Simulation summary

monoclinic LiAgFe2O4 (P2/m, No. 10)
functional: DFT (PBE)
maximum site-projected spin moment: 3.966 Bohr magnetons

orthorhombic SrCrMnO4 (Pmmn, No. 59)
functional: PBE+U
maximum site-projected spin moment: 3.850 Bohr magnetons

orthorhombic Sr2Ni3Al9 (Cmcm, No. 63)
functional: DFT (PBE)
maximum site-projected spin moment: 0.000 Bohr magnetons

tetragonal LiNi2O2F (P4/nmm, No. 129)
functional: r2SCAN meta-GGA
maximum site-projected spin moment: 1.610 Bohr magnetons

Co3MnFeSi3 (P-31m)
functional: DFT (PBE)
maximum site-projected spin moment: 2.760 Bohr magnetons

rhombohedral Cs2VCl3Br3 (R3m, No. 160), at p = 3 GPa
functional: HSE06 hybrid DFT
maximum site-projected spin moment: 1.092 Bohr magnetons

cubic Gd4CoAl (F-43m, No. 216)
functional: PBE+U
maximum site-projected spin moment: 7.060 Bohr magnetons

tetragonal Sr2NiTeO6 (I4/m, No. 87)
functional: LDA (VWN)
remark: not the ground state
maximum site-projected spin moment: 1.524 Bohr magnetons

rhombohedral NaCrSe2 (R-3m, No. 166), strained +3% in shear between [0001] and [1-100]
functional: DFT (PBEsol)
maximum site-projected spin moment: 2.793 Bohr magnetons
E_strain: 1.604 meV per atom
shear stress component: 0.872 GPa
observed: unstrained NaCrSe2 (R-3m): ordered moment = 2.3 μB (for Cr, neutron diffraction)

trigonal Zr4Ni2P5 (P-3m1, No. 164)
functional: DFT (PBE)
maximum site-projected spin moment: 0.000 Bohr magnetons

trigonal AgHgFeF6 (P-31c, No. 163)
functional: r2SCAN meta-GGA
maximum site-projected spin moment: 4.260 Bohr magnetons

hexagonal Co2Al2O5 (P6_3/mmc, No. 194)
functional: PBE+U
maximum site-projected spin moment: 2.680 Bohr magnetons